DFT results

Ca substituting for Ga adjacent to Sn substituting for Ga (Ca_Ga–Sn_Ga) in β-gallium oxide in No. 12 (charge +1, spin 1/2, on the Ga site with 6 O at a mean 2.00 Å and the Ga site with 6 O at a mean 2.00 Å, about C1 symmetry, nucleus: Ga with 6 O at 1.93 to 2.06 Å, 2.06 Å from the atom with the most spin) was studied in r²SCAN on HSE06 geometries, where its CQ(⁶⁹Ga) equals 12.1 MHz and its spin density integrated over the atom's Voronoi cell equals -0.006 electrons. Sn substituting for Ga adjacent to an interstitial H atom (Sn_Ga–H_i) in wurtzite gallium nitride (charge +1, spin 1/2, about Cs symmetry, nucleus: Ga with 4 N at 1.93 to 1.97 Å, 3.2 Å from the atom with the most spin) was studied in DD-PBE0 on HSE06 geometries (remark: this charge is never the stable one), where its CQ(⁶⁹Ga) equals 7.10 MHz and its spin density integrated over the atom's Voronoi cell equals 0.001 electrons.